First-principles data

Within rev-vdW-DF2, the reaction Rh(C2H4)2(acac)(g) + 1/2 CH3OH(g) → Rh(s) + Hacac(g) + 2 C2H4(g) + 1/2 HCHO(g) (Hacac: acetylacetone (enol), acac: acetylacetonate) (remark: this method missed its lab check, putting depositions too far uphill) is found to have an electronic reaction energy of 0.50 eV, a reaction free energy with each gas at 1 bar (200 °C) of -1.20 eV, a reaction free energy with each gas at 1 bar (300 °C) of -1.52 eV and a reaction free energy with each gas at 1 bar (400 °C) of -1.83 eV.
A surface O atom (bonded to H and Al, and to B of the adsorbate; accepting an H bond from O; 0.1 Å below the adsorbate-free surface's top heavy atom; one of 2 alike) beside reacted BCl3 (split into BCl2 (on O) and Cl (on Al)) on α-Al2O3(0001) after hydroxylation, with 5.1 OH/nm² in terminal and 5.1 OH/nm² in bridging positions (0.73 nm⁻² coverage) was studied in r2SCAN ΔSCF on r2SCAN+rVV10 geometries (remark: its lab check passed, but had no case like this; other products may be lower), where its core-level O 1s binding energy (from the vacuum level of the adsorbate-free surface, calibrated to one measured line) equals 538.96 eV, its core-level O 1s binding-energy shift (relative to the substrate's own line) equals 2.44 eV, its initial-state part of the O 1s shift (relative to the substrate's own line) equals 1.71 eV and its final-state (screening) part of the O 1s shift (relative to the substrate's own line) equals 0.73 eV.
The reaction O-SbCl2* + Sb(SiMe3)3 → O-SbCl(Sb(SiMe3)2)* + SiMe3Cl (ligand swap with a co-reactant; following O-H* + SbCl3 → O-SbCl2* + HCl; the grafted Sb is bonded to one O of the surface) on α-cristobalite SiO2(101) terminated by 4.9 non-geminal single silanol groups per nm² (A = 1.63 nm² per surface cell) was studied in ωB97M-V//r2SCAN+rVV10 (remark: not checked against measurements), where its activation barrier (from the adsorbed state) equals 0.88 eV, its transition-state energy (relative to the separated reactants) equals -0.14 eV, its reverse barrier (from the adsorbed products) equals 1.66 eV and its overall barrier (largest rise from any state to a later one, desorption included) equals 0.88 eV.
A B–Be defect pair (B_Ga–Be_i) in wurtzite GaN (No. 186) (charge 0, atom: N with 1 B at 1.44 Å, 1 Be at 1.64 Å and 2 Ga at 1.97 Å, 1.4 Å from the defect) was studied in PBEsol ΔSCF on r2SCAN geometries (remark: such values missed their lab check), where its core-level N 1s binding-energy shift (relative to the perfect crystal) equals -0.06 eV.
Within RPBE on r2SCAN geometries, Mg migration by the vacancy mechanism in TiB2 (P6/mmm) (on Ti's site, paired with a vacancy of Ti) (remark: not checked against measurements; activation energies built on it missed their lab check) is found to have a migration barrier (within the (001) plane) of 5.39 eV, a upper bound on the migration barrier (in all three dimensions) of 8.23 eV and a top of the highest hop in which the guest moves (above the lowest guest-vacancy pair) of 2.60 eV.
an O vacancy near the interface of Al2O3 on Si(001) (0.5 Å into the amorphous Al2O3 from interface 2, the lower (001) face of Si against Al2O3, at a site bonded to 1 Al + 1 Si) was studied in r2SCAN (remark: one site in one model; includes a wider rearrangement of the stack; not converged with the cell's size; a lower structure may be missing; the same calculation in HSE06 missed its lab check), where its effective correlation energy U (charge +1) equals -1.42 eV.
interstitial Ru in amorphous La2Hf2O7 (averaged over cells with only the lowest-energy site of each counted) was studied in r2SCAN+rVV10 on r2SCAN geometries (remark: not checked against measurements; a learned potential made the glass), where its transition level above valence band (+4/+2) equals 1.40 eV, its transition level above valence band (+2/+1) equals 2.01 eV, its transition level above valence band (+1/0) equals 2.29 eV and its transition level above valence band (0/-1) equals 3.24 eV.
the reaction Al(CH3)* → Al* + CH3* on Al/Rh-terminated RhAl(110) precovered with 15.8 Al per nm² (in-plane cell area 1.01 nm²) was studied in rev-vdW-DF2, where its Al-C distance in the transition state (breaking bond) equals 2.15 Å, its magnitude of the transition state's imaginary frequency (rigid slab) equals 19 cm-1 and its zero-point correction to the forward barrier equals -0.03 eV.
Within HSE06-D3(BJ)//r2SCAN+rVV10, the reaction Al(NH3)* + 3 F* → Al vacancy + AlF3(NH3)(g) at a top Al atom (originally bonded to 5 F) on amorphous-phase AlF3 (surface area of 1.39 nm² per cell) (remark: not checked against measurements; a state may be metastable; one site of one small amorphous model) is found to have a desorption energy of the etch product of 3.47 eV.
Within r2SCAN, a vacancy of Al next to interstitial H in rhombohedral LaAlO3 (R-3c) (charge -2, C1 symmetry, local vibrational mode: the only one, mainly a stretch of O-H) (remark: the structure changed as it relaxed) is found to have an isotope shift of the harmonic wavenumber (D in place of the defect's H) of -947.8 cm-1, a harmonic H/D wavenumber ratio (D in place of the defect's H) of 1.373 and an isotope shift of the harmonic wavenumber (¹⁸O in place of ¹⁶O at an O 0.98 Å from the defect's H) of -11.4 cm-1.
crystalline AlP (F-43m) containing 6.25 Zn_Al impurities per hundred Al sites (1.5×10²¹ cm⁻³) (periodically doped with neutral impurities, r2SCAN cell parameters from before doping, excluding SOC) was studied in LAK on r2SCAN geometries (remark: not checked against measurements), where its spectral weight kept by the unfolded band (at the Fermi surface) equals 69 %, its share of the band on Zn (at the Fermi surface) equals 7.6 % and its share of the band on the replaced atom before doping (at the Fermi surface) equals 1.1 %.
Within HSE06, a Ge vacancy near the interface of HfO2/SiO2 on Si0.75Ge0.25(001) pseudomorphically strained to Si (interface 4 (lower Si0.75Ge0.25 (001) vs SiO2), 1.7 Å into Si0.75Ge0.25, site with 4 Si bonds) (remark: one site in one model; the defect moves or rebonds away from this site; this method missed its lab check) is found to have an isotropic Ge-73 hyperfine coupling of the atom with the most spin (charge state +1) of -101.9 MHz.
Within ωB97M-V/SMD//B3LYP-D4, the aqueous cleavage of the Si-Si bond of Si(SiH3)F2-SiH3 (a cluster model of silicon) by water (6 further explicit waters, in pure water, associative path) (remark: this method missed its lab check) is found to have a Gibbs energy of the reactant complex relative to the separated reactants (25 °C) of 20.1 kJ/mol, a Gibbs energy of the first transition state relative to the separated reactants (Si-O forms and H transfer, 25 °C) of 37.1 kJ/mol, a Gibbs energy of the first intermediate relative to the separated reactants (adduct, 25 °C) of 17.2 kJ/mol, a Gibbs energy of the second transition state relative to the separated reactants (Si-Si breaks, 25 °C) of 66.1 kJ/mol, a Gibbs energy of the second intermediate relative to the separated reactants (with the bond broken and a new group on the center, 25 °C) of 61.8 kJ/mol and a Gibbs energy of the product complex relative to the separated reactants (25 °C) of -100.8 kJ/mol.
An O atom (of a hydroxyl; neighbours Ga at 1.94 Å (which has 4 O), Ga at 2.04 Å (6 O), In at 2.46 Å (3 O); H at 0.982 Å; 0.98 Å from the defect) at interstitial H (charge -1; as a hydroxyl; nearest metals Ga at 2.5 Å, Ga at 2.6 Å, In at 2.9 Å, In at 3.1 Å and Ga at 3.3 Å) in a-InGaO (In:Ga = 1:2) was studied in HSE06 ΔSCF on r2SCAN geometries (remark: a learned potential made the glass; it may ionize in a larger cell; metals trap two of the electrons, and in HSE06 such forms are almost never as stable as charge +1; without the cell's charged background, about 0.2 eV higher per unit of positive charge), where its core-level O 1s binding-energy shift (relative to its element's mean in the defect-free film) equals 1.48 eV.
Within r2SCAN, an O atom (bonded to 3 In; to 4 In without the defect; 1.44 Å from the defect) at interstitial H (charge -1; as a hydroxyl; nearest metals In at 2.5 Å, In at 2.7 Å, In at 2.8 Å, In at 2.9 Å and In at 2.9 Å) in In2O3 (amorphous) (remark: such values missed their lab check; a learned potential made the glass; it may ionize in a larger cell; metals trap two of the electrons, and in HSE06 such forms are almost never as stable as charge +1; includes a lasting rearrangement of the glass) is found to have a quadrupole coupling C_Q of ¹⁷O of 3.15 MHz and a field-gradient asymmetry η of 0.54.
An O atom (bonded to 3 In and 2 Zn; 4.00 Å from the defect) at an O vacancy holding one H (charge -1; as H on metal; the missing O was bonded to 1 In and 2 Zn; nearest metals Zn at 1.8 Å, In at 1.9 Å, Zn at 1.9 Å, In at 3.1 Å and Ga at 3.5 Å) in amorphous In-Ga-Zn oxide (In:Ga:Zn = 3:1:2) was studied in r2SCAN (remark: such values missed their lab check; a learned potential made the glass; it may ionize in a larger cell; metals trap two of the electrons, and in HSE06 such forms are almost never as stable as charge +1; the sign means little, as η is near 1), where its quadrupole coupling C_Q of ¹⁷O equals 1.89 MHz and its field-gradient asymmetry η equals 0.93.
Within r2SCAN-D4//ωB97X-D3(BJ), the pre-reaction complex of the gas-phase protolysis BCl3 + CH3C(O)OH → BCl2OC(CH3)(O) + HCl (singlet spin state) (remark: not checked against measurements) is found to have an enthalpy at 298 K relative to the separated reactants of -58.6 kJ/mol.
Within r2SCAN, sphalerite-type ZnS with Mg occupying 33.3% of the cation sublattice (fully relaxed Zn32Mg16S48 supercell, one special quasi-random structure) (remark: not checked against measurements) is found to have an energy relative to the wurtzite phase of 0.8 meV per formula unit.
Within ωB97M-V//r2SCAN+rVV10, the etch step (*Ge)2(*GeH)Ge(SH) + HF(g) + H2O(g) → (*Ge)2(*GeH)GeF + H2O(g) + H2S(g) (HF replacing SH, with H2O as the proton's relay) on (2×1)-reconstructed Ge(100) with SH/H-capped dimers (one of each per dimer), every SH on the same side of the row (site Ge starting with bonds to S at 2.26 Å and to Ge at 2.45, 2.46, 2.50 Å, 1.28 nm² cell) (remark: not checked against measurements) is found to have a co-adsorption energy of both molecules before reaction (negative if bound) of -1.06 eV, a reaction energy (from the separated reactants to the separated products) of 0.21 eV, a reaction energy (from the separated reactants to the separated products, at the best site found) of 0.14 eV, a reaction energy (from the separated reactants to the adsorbed products, before desorption) of -0.03 eV and a desorption energy of both gaseous products of 0.24 eV.
Within r2SCAN+rVV10, a neutral As atom on C's site in diamond(001)-(2×1):H (A = 1.01 nm² per surface cell) (remark: a carrier lies partly on the slab's underside; includes a rearrangement of the surface) is found to have a mean length of the As atom's bonds to the host (in the top atomic layer) of 2.02 Å, a mean length of the As atom's bonds to the host (in the second atomic layer) of 1.95 Å and a mean length of the As atom's bonds to the host (in the top atomic layer, without that site's H) of 1.97 Å.
Within HSE06, a Si–Cu defect pair (Si_Hf–Cu_i) in monoclinic HfO2 (No. 14) (charge 0, spin 1/2, about C1 symmetry, nucleus: Hf with 7 O at 2.04 to 2.24 Å, 5.13 Å from the atom with the most spin) (remark: hardly checked against measurements for such a metal; the isotropic part lacks core polarization) is found to have an isotropic ¹⁷⁷Hf hyperfine coupling a of 7.04 MHz and an axial ¹⁷⁷Hf hyperfine coupling b (A∥ = a + 2b) of 0.57 MHz.
Within HSE06, Nb at the Be position in wurtzite BeO (No. 186) is found to have a highest stable charge of 3 e and a lowest stable charge of -4 e.
Within r2SCAN, interstitial H near the interface of SiO2 on Si0.75Ge0.25(110) strained to Si (1.3 Å into the amorphous SiO2 from interface 1, bonded to 1 O at charge +1, bonded to 1 Si at charge -1) (remark: one site in one model; a metastable level in HSE06; its rebonding leaves an atom further out short of a bond; the same calculation in HSE06 missed its lab check) is found to have a transition level above valence band of Si0.75Ge0.25 (+1/0) of 0.23 eV and a transition level above valence band of Si0.75Ge0.25 (0/-1) of 0.04 eV.
An O atom (bonded to 1 In, 1 Ga and 2 Zn; 3.30 Å from the defect) at an O vacancy with one H 2.5 Å away (charge -1; as H on metal; the missing O was bonded to 2 In, 1 Ga and 1 Zn; the metals nearest to the vacant site are In at 1.8 Å, In at 1.9 Å, In at 2.7 Å, In at 3.3 Å and Ga at 3.6 Å) in amorphous mixed oxide of indium, gallium and zinc in the atomic proportions 5:1:3 was studied in r2SCAN (remark: such values missed their lab check; a learned potential made the glass; it may ionize in a larger cell; metals trap two of the electrons, and in HSE06 such forms are almost never as stable as charge +1), where its quadrupole coupling C_Q of ¹⁷O equals 2.36 MHz and its field-gradient asymmetry η equals 0.61.
Within r2SCAN, Pt on Si's site next to Sb on Si's site in diamond cubic Si (Fd-3m) (net spin 0 μB at charge +1 and 1 μB at charge 0) (remark: the carrier changes its orbital on the way; such barriers missed their lab check, and real ones can be far lower) is found to have a Marcus capture barrier (electron capture at charge +1) of 0.21 eV and a Marcus capture barrier (hole capture at charge 0) of 0.19 eV.
Within DD-RSH-CAM, La at the Al position in ordered Ga0.875Al0.125As (No. 216) (ordered alloy) (remark: this charge state isn't settled) is found to have a distance from the La atom to its nearest neighbour, As (charge +1) of 2.79 Å and a displacement of the La atom from the lattice site (charge +1) of 1.06 Å.
A W atom (bonded to O and 4 Cl, and to Si and Co of the surface) of intact adsorbed WOCl4 on bare CoSi2(111) slab whose topmost trilayer is Si–Co–Si (0.91 nm⁻² coverage) was studied in r2SCAN on r2SCAN+rVV10 geometries (remark: partly dissociated, with a bond stretched by over 18%; at best metastable, as a reacted form is lower), where its Bader charge of W (ground state) equals 1.70 e, its Bader charge of W (with the core hole, counting its charge) equals 1.26 e and its adsorbate's gain of Bader electrons with the core hole (which overstates the charge transfer) equals 1.25.
Within binary-encounter-Bethe (BEB) theory on Hartree-Fock orbitals with an ωB97M-V threshold, gaseous BMe3(PH3) (name: trimethyl(phosphine)boron) (remark: not checked against measurements) is found to have an electron-impact ionization rate coefficient (Maxwellian electrons, kT = 2 eV) of 4e-16 m³/s and an electron-impact ionization rate coefficient (Maxwellian electrons, kT = 3 eV) of 3.3e-15 m³/s.
Within r2SCAN on r2SCAN+rVV10 geometries, a surface Ti atom (bonded to 5 N, and to O of the adsorbate; 0.1 Å above the adsorbate-free surface's top heavy atom) beside intact adsorbed SOCl2 on clean (100)-oriented TiN surface (0.86 nm⁻² coverage) (remark: partly dissociated, with a bond stretched by over 18%; at best metastable, as a reacted form is lower) is found to have a Bader charge of Ti (ground state) of 1.97 e and a Bader charge of Ti (with the core hole, counting its charge) of 1.60 e.
Within harmonic transition-state theory on RPBE//rev-vdW-DF2, Si2Cl6(ads) → SiCl2SiCl3(ads) + Cl(ads) on C54-TiSi2(131) (Si/Ti termination, a < b < c) (remark: the saddle is mainly another motion than the bond's breaking; the reactant is unbound in this method, so this means little) is found to have a log10 of the forward rate constant in s⁻¹ (200 °C) of 9.6, a log10 of the forward rate constant in s⁻¹ (300 °C) of 10.1 and a log10 of the forward rate constant in s⁻¹ (400 °C) of 10.4.
Within r2SCAN, an O atom (bonded to 1 In and 2 Zn; 3.82 Å from the defect) at an O vacancy (charge 0; the missing O was bonded to 4 Zn; nearest metals Zn at 1.6 Å, Zn at 1.8 Å, Zn at 1.8 Å, Zn at 2.9 Å and Zn at 3.1 Å) in amorphous In-Ga-Zn oxide (In:Ga:Zn = 1:3:6) (remark: such values missed their lab check; a learned potential made the glass) is found to have a quadrupole coupling C_Q of ¹⁷O of 5.17 MHz and a field-gradient asymmetry η of 0.16.
complex of one oxygen vacancy and 2 hydrogen atoms near the a-HfO2/a-SiO2 interface (at a depth of 1.5 Å in amorphous SiO2 from interface 1) was studied in HSE06 (remark: one site in one model; includes a wider rearrangement of the stack; not checked against measurements), where its binding energy (positive if bound) relative to 2 separate atoms of interstitial H 4.0 Å into the amorphous SiO2 (Fermi level at the CBM of amorphous HfO2) equals -0.43 eV.